DFT results

Formula & Symmetry & Case & Functional & Work function Φ [eV] \\
\hline
HfNi3 & R-3m & (0001) surface, ending in Hf over 3 Ni & DFT-r2SCAN & 4.59 \\
Lu1 Pd2 Si2 (001) & No. 139 & terminated by a half layer of Lu, with Si beneath & DFT-r2SCAN & 3.28 \\
BaV6O11 & P63/mmc & (10-11) surface, ending in half a plane of O over V, BaO2 and 3 V & DFT-r2SCAN & 3.08 \\
GdMg3 & Fm-3m & (111) surface, ending in half a plane of Mg over Mg and Gd & DFT-r2SCAN & 3.81 \\